At the r2SCAN+D3(BJ) level, a neutral Sc-on-Mg antisite (next to 4 Mg and 4 Zn) in Mg2ScZn (F-43m) (32-atom cell) shows a density of electronic states g(E) within roughly 0.4 eV on either side of the Fermi level of 0.442 states/eV per atom.
At the DFT-PBEsol level, the neutral N interstitial in cubic silver bismuth antimonide (Ag4BiSb) (F-43m, no. 216) (24-atom supercell) shows a density of electronic states g(E) within roughly 0.4 eV on either side of the Fermi level of 0.348 states/eV per atom.
According to DFT-r2SCAN, monoclinic W6As11Br (Cm, no. 8) has a density of electronic states g(E) within roughly 0.4 eV on either side of the Fermi level of 0.450 states/eV per atom.
According to WC, Pd substituting for Cu (site 1 of 4) in orthorhombic PtAg3Cu4 intermetallic (Pmm2, no. 25) (dopant: Pd, 25%) has a density of electronic states g(E) within roughly 0.4 eV on either side of the Fermi level of 0.396 states/eV per atom.